Nb2MoGe2 (No. 127); HSEsol; theoretical energy band gap 0.0 eV
La2Co2Ga (No. 166), cell parameters taken from La2Co2Si; r²SCAN+rVV10; theoretical energy band gap 0.0 eV
Ti2MoIr2CoAl2 (No. 115); PBEsol; v_t (polycrystal) 2.967 km s⁻¹; Debye temperature Θ_D from the average sound velocity 412.3 K
C34H16 (P21/c); rVV10; CBM effective mass 1.29 mₑ